DFT results

[the Bethe-Salpeter equation (on r2SCAN's bands)] W2BaO6 (C2/m), gap: G0W0: BSE binding energy of the lowest singlet exciton = 1.140 eV, energy separation from S_1 to the first bright excitonic state = 228 meV, splitting between the lowest singlet and the first non-dark singlet = 228 meV, total oscillator strength of the first bright excitonic transition = 0.21 per nm³, oscillator strength f of the lowest-energy bright exciton, maximized over light polarization = 0.6 per nm³, exciton singlet–triplet splitting = 370.9 meV